- BaFe2S4 (P6322): PBEsol lattice parameter a 6.011 Å, cell parameter along the c axis 10.99 Å, calculated density 3.643 g/cm^3, mean distance to the closest neighbouring atom 2.323 Å, smallest first-neighbour distance of barium 3.313 Å, distance from Ba to its farthest first-shell neighbor 3.471 Å
- TiMoN2 (P-6m2): PBEsol lattice parameter a 2.839 Å, cell parameter along the c axis 5.525 Å, calculated density 7.399 g/cm^3, mean distance to the closest neighbouring atom 2.135 Å
- monoclinic As₅Ga₂In₄P (C2, monoclinic), -0.75% biaxial strain in the (001) plane: PBEsol lattice parameter a 5.853 Å, length of lattice vector b 17.68 Å, cell parameter along the c axis 5.947 Å, calculated density 5.418 g/cm^3, mean distance to the closest neighbouring atom 2.516 Å, smallest first-neighbour distance of arsenic 2.479 Å
- Pt (Fm-3m): PBE lattice parameter a 3.968 Å, calculated density 20.74 g/cm^3, mean distance to the closest neighbouring atom 2.806 Å, shortest interatomic distance involving Pt 2.806 Å [experiment: a = 3.924 Å (291 K, X-ray diffraction), density = 21.45 g/cm³ (native platinum)]